Computed values

1. ordered In0.5Ga0.5N, film, in (100) orientation,, ~8 Å thick ({11-20} of the parent hexagonal lattice), outermost In replaced by Al: LDA electron affinity (EA) 4.83 eV
2. W2S3Se in Cm, sheet, 1 layer: optB88-vdW (remark: doubtful) electron affinity (EA) 4.15 eV
3. aluminum tetraoxycarbide(010) in Cmc21, No. 36, film 8.6 angstroms in thickness: HSE06@PBE electron affinity (EA) 4.61 eV
4. K2SnBr4 in C2/m, (110) surface, 8.1 Å film: GGA-PBEsol electron affinity (EA) 2.92 eV
5. RhPoBr in C2/m, sheet, 1 layer: r²SCAN+rVV10 electron affinity (EA) 3.95 eV
6. GaIn3N2As2(010) in Cm, No. 8, film 9.6 angstroms in thickness: EV93 electron affinity (EA) 3.90 eV
7. antifluorite magnesium germanide(111) in Fm-3m, No. 225, film 11.0 angstroms in thickness: GGA-PBEsol electron affinity (EA) 2.86 eV
8. Al2Ga3N2Sb3(010) in Cm, No. 8, film 5.7 angstroms in thickness: LDA electron affinity (EA) 4.60 eV
9. Pb2HgSr4(0001) in R-3m, No. 166, film 9.2 angstroms in thickness: HSE12 electron affinity (EA) 2.15 eV
10. ordered Ge0.25Si0.75(110) in I-42d, No. 122, 3.9 Å layer with hydrogen surface passivation: TASK electron affinity (EA) 2.39 eV
11. GaAlSeS in P-3m1, sheet, 1 layer: r²SCAN+D3(BJ) (remark: doubtful) electron affinity (EA) 3.39 eV
12. Sr2PtNiO6 in R-3, (11-20) surface, 11.1 Å film: HSE electron affinity (EA) 5.57 eV
13. MgPSe3, sheet: r²SCAN electron affinity (EA) 3.78 eV
14. SnPbSSe(010) in Cm, No. 8, film 8.5 angstroms in thickness: GGA-PBEsol electron affinity (EA) 4.25 eV
15. GaAlS3, neutral S vacancy (next to 2 Al and 1 Ga) in a sheet, 20-atom cell: HSE (remark: doubtful) electron affinity (EA) 3.84 eV
16. CuCaSb(11-20) in P63/mmc, No. 194, film 6.6 angstroms in thickness: GAM electron affinity (EA) 3.83 eV
17. InSbSSe2, nanosheet: r²SCAN (remark: doubtful) electron affinity (EA) 4.44 eV
18. Al3GaP3As(11-20) in P3m1, No. 156, film 3.9 angstroms in thickness: HSE electron affinity (EA) 3.51 eV
19. Ge2SSe in Pmc21, sheet, 1 layer: LDA (remark: doubtful) electron affinity (EA) 3.58 eV
20. wolframite-type ScTaO4 in P2/c, (110) surface, 7.3 Å film: TASK electron affinity (EA) 2.32 eV
21. SnSi3 in Pmmn, (100) surface, 10.1 Å film, hydrogen-capped: HISS+SOC electron affinity (EA) 3.26 eV
22. titanium dibromide, nanosheet: HSE electron affinity (EA) 4.06 eV
23. Cu2FeAlO4 in P-3m1, (10-10) surface, 4.9 Å film: HSE (remark: doubtful: this k-mesh is coarse for a metal) electron affinity (EA) 3.95 eV
24. Pb3SnSe4 in P4/mmm, (110) surface, 6.1 Å film: HSE electron affinity (EA) 2.90 eV
25. α-PbO2-type titania(110), film 7.0 angstroms in thickness: HISS electron affinity (EA) 3.95 eV [measured: TiO2 (phase not stated): electron affinity 4.8 eV (single crystal, (110) face, derived from measured work function minus bulk Fermi level depth, UPS and conductivity)]
26. CaOCl in C2/m, No. 12, nanosheet, 1-layer: r²SCAN+D3(BJ)-ATM electron affinity (EA) 4.23 eV
27. Au2ZnAt4 in I-42m, (101) surface, 17.1 Å film: r²SCAN electron affinity (EA) 4.14 eV
28. tricalcium aluminate(101) in I4/mmm, No. 139, film 7.2 angstroms in thickness: vdW-DF3-opt1 electron affinity (EA) 2.50 eV
29. AlGa3P2Sb2(11-20) in R3m, No. 160, film 4.1 angstroms in thickness: r²SCAN electron affinity (EA) 3.64 eV
30. RbLuO2 in P63/mmc, (11-20) surface, 8.5 Å film: vdW-DF-C09 electron affinity (EA) 0.60 eV
31. Sn3S4Se2, nanosheet: MS-PBEl (remark: doubtful) electron affinity (EA) 4.86 eV
32. ReRb2I6(111) in Fm-3m, No. 225, film 19.4 angstroms in thickness: HSE12 (remark: not the ground state) electron affinity (EA) 3.79 eV